DFT results

cubic HfW₂O₈, interstitial H atom (Hᵢ) / r2SCAN with HSE06 band edges / number of unpaired electrons (q = +1) 0.00 / number of unpaired electrons (q = 0) 1 / number of unpaired electrons (q = -1) 0.00